{"compound": "Ti3GeO8", "space_group": "Immm", "method": "LAK", "remark": "doubtful: it includes the strain energy of another functional's geometry", "energy of mixing from GeO2 and TiO2 in the P42/mnm structure [meV/atom]": 20.31}